First-principles data

When the reaction Ru(dmpd)2* + H* → Ru(dmpd)* + Hdmpd* on Ru(0001) (Hdmpd: 2,4-dimethyl-1,3-pentadiene, dmpd: 2,4-dimethylpentadienyl) is calculated with harmonic transition-state theory on optB88-vdW//rev-vdW-DF2 (remark: the same calculation in rev-vdW-DF2 missed its lab check on barriers; the path may rise further; the barrier may be far too high, as the path may not begin at the reactant's lowest pose; only an estimate, as no saddle converged), the log10 k$_{fwd}$ (s⁻¹ per site, unit coverages) at 200 °C is 6.0, the log10 k$_{fwd}$ (s⁻¹ per site, unit coverages) at 300 °C is 7.1, the log10 k$_{fwd}$ (s⁻¹ per site, unit coverages) at 400 °C is 7.8 and the log10 of the reverse rate coefficient in s⁻¹ per surface site at 300 °C, for unit coverages of the reacting species is -12.8.
We ran harmonic transition-state theory on RPBE//rev-vdW-DF2 on the reaction (CH3)3CNH2* → CH3C(CH2)(CH3)NH2* + H* on Mo(110) precovered with 10.7 O per nm² (1.12 nm² cell) (remark: the layer has a lower arrangement that the search missed; the layer rearranges into a higher form than its reference, and a lower one may exist; may be too fast, as any rise to the separated fragments isn't counted) and found that its base-10 logarithm of the forward reaction rate constant in s⁻¹ at 200 °C is 0.7, its base-10 logarithm of the forward reaction rate constant in s⁻¹ at 300 °C is 2.8 and its base-10 logarithm of the forward reaction rate constant in s⁻¹ at 400 °C is 4.2.